Calculated properties

According to r2SCAN on r2SCAN+rVV10 geometries, a C atom (bonded to O and Co; one of 2 alike) of intact adsorbed CoCp(CO)2 on dried amorphous SiO2 surface with strained, exposed Si and a free OH density of 1.4 nm⁻² (adsorbate coverage of 0.69 per nm²) (remark: one small patch, and a learned potential made the glass; the surface is metastable, as it has a lower form; at best metastable, as a reacted form is lower) has a ground-state partial charge on C from Bader analysis of 1.04 e.